Task: estimate the r2SCAN result for cleavage through a sheet of Ge on Cu sites in the (100) plane of Cu (Fm-3m) (3.92 Ge per nm² or 1 per 4 primitive cells of the plane, neutral cell, cut between atomic planes 1.79 Å apart).
Answer: rigid separation energy (at a rigid opening of 0.25 Å) 0.263 J/m², rigid separation energy (at a rigid opening of 0.45 Å) 0.644 J/m², rigid separation energy (at a rigid opening of 0.53 Å) 0.810 J/m², rigid separation energy (at a rigid opening of 0.65 Å) 1.058 J/m², rigid separation energy (at a rigid opening of 0.9 Å) 1.537 J/m² and rigid separation energy (at a rigid opening of 1.4 Å) 2.237 J/m²

Q: What does r2SCAN give for cleavage along the (010) plane of Si<sub>2</sub>N<sub>2</sub>O (Cmc2<sub>1</sub>) (Si2N2O-type (a > b > c), N termination on both surfaces, cleavage between atomic layers 1.37 Å apart)?
A: The rigid separation energy (at a rigid opening of 0.15 Å) is 0.265 J/m², the rigid separation energy (at a rigid opening of 0.3 Å) is 0.866 J/m², the rigid separation energy (at a rigid opening of 0.45 Å) is 1.603 J/m², the rigid separation energy (at a rigid opening of 0.6 Å) is 2.360 J/m², the rigid separation energy (at a rigid opening of 0.8 Å) is 3.297 J/m² and the rigid separation energy (at a rigid opening of 1.05 Å) is 4.264 J/m².

Q: What does r2SCAN give for cleavage through a sheet of Y on Mo sites in the (100) plane of Mo (Im-3m) (2.52 Y per nm² or 1 per 4 primitive cells of the plane, neutral cell, cut between atomic planes 1.58 Å apart) (remark: r2SCAN probably overstates the clean faces' magnetism)?
A: The rigid separation energy (at a rigid opening of 0.25 Å) is 0.401 J/m², the rigid separation energy (at a rigid opening of 0.45 Å) is 1.015 J/m², the rigid separation energy (at a rigid opening of 0.65 Å) is 1.723 J/m², the rigid separation energy (at a rigid opening of 0.9 Å) is 2.591 J/m², the rigid separation energy (at a rigid opening of 1.4 Å) is 3.991 J/m² and the rigid separation energy (at a rigid opening of 2.2 Å) is 5.320 J/m².